DFT results

[transition-state theory on ωB97M-V//r2SCAN+rVV10] amorphous HfO2 with 6.7 OH per nm², reaction O-H* + HfCl4 → O-HfCl3* + HCl at a full inhibitor layer of CF3C2H4SH (bound by CF3C2H4SH + OH* → C3H4SF3* + H2O; 3.3 per nm²), 1.19 nm² cell, gas at 10 Pa (remark: not checked against measurements; one patch of a glass that a learned potential made; the separated products may be too high; with estimated vibrations): Arrhenius activation energy for desorption of the gaseous product at 250 °C = 0.30 eV, 250 °C desorption rate constant of the gaseous product, as log10(k/s⁻¹) = 11.4